Simulation summary

According to detailed balance with unit sticking on optB88-vdW//rev-vdW-DF2, Al(CH3)ClI on the (101) face of Al/Cu-terminated θ-CuAl2 (remark: the same calculation in rev-vdW-DF2 missed its lab check on binding energies) has a common logarithm of the desorption rate coefficient k_des in s⁻¹ at 200 °C of 1.1, a common logarithm of the desorption rate coefficient k_des in s⁻¹ at 300 °C of 3.8 and a common logarithm of the desorption rate coefficient k_des in s⁻¹ at 400 °C of 5.8. According to HSE, a near-interface germanium interstitial in HfO2/SiO2/strained Si0.75Ge0.25(001) (lattice-matched in plane to Si) (0.9 Å into the Si0.75Ge0.25 from interface 4, the lower (001) face of Si0.75Ge0.25 against SiO2, bonded to 3 O at charge +2, bonded to 2 Si at charge -1) (remark: one site in one model; one charge is only metastable; this method missed its lab check) has a configuration-coordinate difference ΔQ between the +1 and 0 charge states of 3.3 amu^½ Å. At the PBE0-D3(BJ) on r²SCAN+rVV10 geometries level, the reaction Si-O + HBr → Si-Br + H-O of one molecule with one Si-O bond in non-crystalline SiOCN with 11 atom % H (represented by Si40O40N18C10H14) (one representative site, d(Si–O) = 1.62 Å, ∠Si–O–Si = 120°, attacked Si bound to 3 O + 1 N, leaving O to 2 Si) (remark: the same calculation in r2SCAN+rVV10 missed its lab check on reaction energies; the glass is a bond-switching model; the attacked bond doesn't fully break) shows an energy of reaction from the separated gas molecule and glass, negative when energetically favored of 1.45 eV. According to HSE06 on r²SCAN geometries, an O atom (bonded to 1 Ga and 3 Zn; 2.44 Å from the defect) at an O vacancy with one H 3.5 Å away (charge -1; as H on metal; the missing O was bonded to 3 In and 1 Zn; the metals nearest to the vacant site are Zn at 1.5 Å, Zn at 1.7 Å, Zn at 1.8 Å, Zn at 2.4 Å and Zn at 3.2 Å) in amorphous form of InGaZnO4 (remark: such values missed their lab check; a learned potential made the glass; metals trap two of the electrons, and in HSE06 such forms are almost never as stable as charge +1; includes a lasting rearrangement of the glass) has a NQCC C_Q for ¹⁷O of 3.40 MHz. At the HSE level, (V_O + F) near the interface of GaN(0001) with overlying Al2O3 (N-face (000-1) GaN/a-Al2O3 interface 2, 1.1 Å into the Al2O3) (remark: one site in one model; a nearby site is lower; a lower state of another sort isn't counted; a lower structure may be missing; not checked against measurements) shows a F dissociation energy to an interstitial site 5.2 Å into a-Al2O3, EF at the GaN VBM (positive if bound) of 3.67 eV. According to RPBE on rescaled rev-vdW-DF2 geometries, the Si-terminated hexagonal MoSi2(10-11) surface with one Si atom of its top plane replaced by Hf (remark: the same calculation in rev-vdW-DF2 missed its lab check on pure metals) has a substitution energy of Hf for Si relative to bulk Hf and bulk Si of -0.03 eV and an E_seg (vs. equivalent site 4.5 Å deep, negative when this site is preferred) of -1.49 eV. According to r²SCAN, an O atom (bonded to 3 Ga; 2.96 Å from the defect) at an O vacancy (charge 0; the missing O was bonded to 1 In and 2 Ga; nearest metals Ga at 1.8 Å, In at 1.8 Å, Ga at 2.8 Å, Ga at 3.3 Å and Zn at 3.3 Å) in amorphous 1:3:2 indium-gallium-zinc oxide (remark: such values missed their lab check; a learned potential made the glass) has a NQCC C_Q for ¹⁷O of 4.89 MHz and an EFG asymmetry parameter η of 0.33. At the r²SCAN ΔSCF level, the Y_Al-Sc_Al complex in wurtzite aluminium nitride (P63mc, no. 186) (charge 0, atom: Sc with 5 N at 2.03 to 2.82 Å, part of the defect) (remark: such values missed their lab check, which had only other elements) shows a Sc 2p XPS chemical shift vs. Sc on the Al site (q = 0) of -0.16 eV, an initial-state Sc 2p binding-energy shift with respect to the Sc_Al defect with charge 0 of -0.13 eV and a final-state relaxation contribution to the Sc 2p BE shift (reference: Sc on the Al sublattice at charge 0) of -0.03 eV.